According to r2SCAN+U, YBiFe2O6 in R3, no. 146 has a ⟨q_Bader⟩(Y) of 2.25 e, a ⟨q_Bader⟩(Bi) of 1.96 e, a ⟨q_Bader⟩(Fe) of 1.89 e and a ⟨q_Bader⟩(O) of -1.33 e.

According to r²SCAN, Ca2Pt2Sn in C2/c, no. 15 has a free-carrier plasma frequency of 3.48 eV, an rms band velocity at the Fermi level of 4.56 ×10⁵ m/s, an electrical resistivity times electron MFP of 20.0 ×10⁻¹⁶ Ω m², an ω_p,min of 2.62 eV, a largest principal plasma frequency of 4.73 eV and a product of resistivity and electron mean free path along the most favourable axis of 11.8 ×10⁻¹⁶ Ω m².